According to DFT (PBEsol), In$_3$ScAl$_2$N$_6$ (No. 157) (lattice fixed to that of In$_3$Al$_2$GaN$_6$) has an average distance from each atom to its closest neighbor of 1.967 Å and a mean distance between the scandium site and the 4 closest atoms of 2.116 Å.

According to DFT (PBEsol), ordered Ba$_{0.5}$Sr$_{0.5}$Hf$_{0.5}$Zr$_{0.5}$O$_3$ (No. 129) (+4.5% [001]/[110] shear strain) has an average distance from each atom to its closest neighbor of 2.219 Å, a shortest Zr–neighbor distance in the first coordination shell of 2.053 Å and a maximum first-shell Zr–neighbour separation r$_{max}$ of 2.111 Å.

At the DFT (r2SCAN) level, SrGa2H2 (P-3m1) (remark: doubtful) shows an average distance from each atom to its closest neighbor of 1.858 Å.

According to DFT (r2SCAN), ordered W$_{0.8}$Mo$_{0.2}$C (No. 8) (uniaxially strained by -3% along [010], zero transverse strain) has an average distance from each atom to its closest neighbor of 2.176 Å, a shortest W–neighbor distance in the first coordination shell of 2.174 Å and a maximum first-shell W–neighbour separation r$_{max}$ of 2.197 Å.

At the DFT (PBE) level, In$_3$B$_3$P$_5$As (No. 156) (uniaxially strained by +2% along [0001], zero transverse strain) shows an average distance from each atom to its closest neighbor of 2.212 Å, a shortest P–neighbor distance in the first coordination shell of 1.979 Å and a maximum first-shell P–neighbour separation r$_{max}$ of 2.538 Å.

According to DFT (PBEsol), an isolated sheet of GeIn$_2$Te$_4$ has an average distance from each atom to its closest neighbor of 2.878 Å, an out-of-plane distance between the outermost atoms of 10.26 Å, a unit-cell parameter a of 4.193 Å and a mean distance between the indium site and the 6 closest atoms of 2.992 Å.

At the r2SCAN+D3(BJ) level, ordered Ga$_{0.75}$Al$_{0.25}$Te$_{0.125}$Se$_{0.875}$ (No. 156) (+1% equibiaxial strain in (10-10), other strain components zero) shows an average distance from each atom to its closest neighbor of 2.466 Å, a shortest Al–neighbor distance in the first coordination shell of 2.453 Å and a maximum first-shell Al–neighbour separation r$_{max}$ of 2.486 Å.

According to DFT (PBEsol), L10 NiFe (No. 123) (+5.4% [110]/[001] shear strain) has an average distance from each atom to its closest neighbor of 2.416 Å, a shortest Ni–neighbor distance in the first coordination shell of 2.416 Å and a maximum first-shell Ni–neighbour separation r$_{max}$ of 2.550 Å.

According to DFT (PBE), CoRu$_3$ (No. 166) (lattice fixed to that of CoCu$_3$) has an average distance from each atom to its closest neighbor of 2.507 Å and a mean distance between the ruthenium site and the 12 closest atoms of 2.552 Å.

At the DFT (PBEsol) level, TiSi (No. 65) (uniaxially strained by -3% along [001], zero transverse strain) shows an average distance from each atom to its closest neighbor of 2.582 Å, a shortest Ti–neighbor distance in the first coordination shell of 2.582 Å and a maximum first-shell Ti–neighbour separation r$_{max}$ of 2.753 Å.

At the DFT (PBEsol) level, ordered PtGe$_{0.375}$Si$_{0.625}$ (No. 6) (+1% equibiaxial strain in (001), other strain components zero) shows an average distance from each atom to its closest neighbor of 2.452 Å, a shortest Ge–neighbor distance in the first coordination shell of 2.495 Å and a maximum first-shell Ge–neighbour separation r$_{max}$ of 2.978 Å.

At the DFT (r2SCAN) level, ScAlNb2O8 (C222) (+3.6% biaxial strain in the (010) plane, other dimensions held) shows an average distance from each atom to its closest neighbor of 2.005 Å, a shortest Sc–neighbor distance in the first coordination shell of 2.120 Å and a maximum first-shell Sc–neighbour separation r$_{max}$ of 2.162 Å.

According to DFT (r2SCAN), Pd4GeSi (P-6) (-2.25% biaxial strain in the (0001) plane, other dimensions held) has an average distance from each atom to its closest neighbor of 2.455 Å, a shortest Ge–neighbor distance in the first coordination shell of 2.414 Å and a maximum first-shell Ge–neighbour separation r$_{max}$ of 2.696 Å.

According to DFT (PBE), Hf4PdCd (C2/m) (-3% uniaxial strain along [010], other dimensions held) has an average distance from each atom to its closest neighbor of 2.951 Å, a shortest Cd–neighbor distance in the first coordination shell of 3.002 Å and a maximum first-shell Cd–neighbour separation r$_{max}$ of 3.250 Å.

According to DFT (PBEsol), enargite-type Cu$_3$PS$_4$ (+4.5% [100]/[001] shear strain) has an average distance from each atom to its closest neighbor of 2.152 Å, a shortest Cu–neighbor distance in the first coordination shell of 2.241 Å and a maximum first-shell Cu–neighbour separation r$_{max}$ of 2.298 Å.

At the DFT (PBEsol) level, Ti$_5$NbN$_6$ (No. 12) (+3% equibiaxial strain in (001), other strain components zero) shows an average distance from each atom to its closest neighbor of 2.117 Å, a shortest Nb–neighbor distance in the first coordination shell of 2.171 Å and a maximum first-shell Nb–neighbour separation r$_{max}$ of 2.218 Å.

At the DFT (PBE) level, an isolated sheet of MnNiP$_2$S$_6$ (uniaxial strain of +2% parallel to the shortest primitive vector, no Poisson relaxation) shows an average distance from each atom to its closest neighbor of 2.149 Å, an out-of-plane distance between the outermost atoms of 3.155 Å, a shortest Mn–neighbor distance in the first coordination shell of 2.601 Å and a maximum first-shell Mn–neighbour separation r$_{max}$ of 2.627 Å.

At the DFT (PBEsol) level, In$_3$GaN$_3$As (No. 38) (+3% [001]/[100] shear strain) shows an average distance from each atom to its closest neighbor of 2.120 Å, a shortest In–neighbor distance in the first coordination shell of 2.183 Å and a maximum first-shell In–neighbour separation r$_{max}$ of 2.293 Å.

According to DFT (PBE), a sheet of CuCo2I6 has an average distance from each atom to its closest neighbor of 2.628 Å, an out-of-plane distance between the outermost atoms of 3.238 Å, a unit-cell parameter a of 3.906 Å, a b-axis lattice constant of 20.44 Å and a mean distance between the cobalt site and the 6 closest atoms of 2.652 Å.

At the DFT (r2SCAN) level, ordered Ta$_{0.5}$Nb$_{2.5}$CN$_2$ (No. 12) (+1.6% equibiaxial strain in (010), other strain components zero) shows an average distance from each atom to its closest neighbor of 2.204 Å, a shortest C–neighbor distance in the first coordination shell of 2.183 Å and a maximum first-shell C–neighbour separation r$_{max}$ of 2.201 Å.

At the DFT (PBE) level, RhCuAl$_2$ (No. 225) (+1.12% [001]/[110] shear strain) shows an average distance from each atom to its closest neighbor of 2.584 Å, a shortest Al–neighbor distance in the first coordination shell of 2.583 Å and a maximum first-shell Al–neighbour separation r$_{max}$ of 2.614 Å.

At the DFT (PBEsol) level, PbSiGe$_2$ (No. 115) (uniaxially strained by +2.4% along [100], zero transverse strain) shows an average distance from each atom to its closest neighbor of 2.525 Å, a shortest Si–neighbor distance in the first coordination shell of 2.461 Å and a maximum first-shell Si–neighbour separation r$_{max}$ of 2.482 Å.

According to DFT (PBEsol), Nb$_2$ZrSiO$_8$ (No. 25) (lattice fixed to that of Nb$_2$ZrTiO$_8$) has an average distance from each atom to its closest neighbor of 1.978 Å and a mean distance between the silicon site and the 4 closest atoms of 1.945 Å.

According to DFT (PBEsol), CsLaO2 (P63/mmc) (on the lattice of CsInO2) has an average distance from each atom to its closest neighbor of 2.464 Å and a mean distance between the lanthanum site and the 6 closest atoms of 2.336 Å.

At the DFT (PBE) level, a sheet of TiSnSe4 (-1.6% biaxial strain in its plane) shows an average distance from each atom to its closest neighbor of 2.603 Å, an out-of-plane distance between the outermost atoms of 3.209 Å, a shortest Ti–neighbor distance in the first coordination shell of 2.583 Å and a maximum first-shell Ti–neighbour separation r$_{max}$ of 2.583 Å.

At the DFT (r2SCAN) level, InGa$_2$AsBi$_2$ (No. 8) (lattice fixed to that of InAl$_2$AsBi$_2$) shows an average distance from each atom to its closest neighbor of 2.600 Å and a mean distance between the gallium site and the 4 closest atoms of 2.659 Å.

According to DFT (PBE), Ga2Al2P3As (Amm2) (+2.4% uniaxial strain along [010], other dimensions held) has an average distance from each atom to its closest neighbor of 2.412 Å, a shortest Al–neighbor distance in the first coordination shell of 2.402 Å and a maximum first-shell Al–neighbour separation r$_{max}$ of 2.449 Å.

At the DFT (r2SCAN) level, MgZn$_5$O$_6$ (No. 156) (uniaxially strained by +2% along [1-100], zero transverse strain) shows an average distance from each atom to its closest neighbor of 1.986 Å, a shortest O–neighbor distance in the first coordination shell of 1.975 Å and a maximum first-shell O–neighbour separation r$_{max}$ of 1.999 Å.

At the DFT (PBEsol) level, Ga3Sc2Sb5 (Imm2) (on the lattice of Ga3Al2Sb5) shows an average distance from each atom to its closest neighbor of 2.671 Å and a mean distance between the scandium site and the 4 closest atoms of 2.839 Å.

According to PBE+D3(BJ), Pt3SSe5 (P3m1) (+2% biaxial strain in the (0001) plane, other dimensions held) has an average distance from each atom to its closest neighbor of 2.524 Å, a shortest Se–neighbor distance in the first coordination shell of 2.530 Å and a maximum first-shell Se–neighbour separation r$_{max}$ of 2.541 Å.

According to DFT (PBEsol), NiSb$_2$O$_6$ (No. 162) (lattice fixed to that of NiAs$_2$O$_6$) has an average distance from each atom to its closest neighbor of 1.944 Å and a mean distance between the antimony site and the 6 closest atoms of 1.943 Å.

At the DFT (PBEsol) level, an isolated sheet of TaSnSe$_4$ shows an average distance from each atom to its closest neighbor of 2.607 Å, an out-of-plane distance between the outermost atoms of 3.123 Å, a unit-cell parameter a of 3.614 Å, a b-axis lattice constant of 6.717 Å and a mean distance between the tantalum site and the 6 closest atoms of 2.589 Å.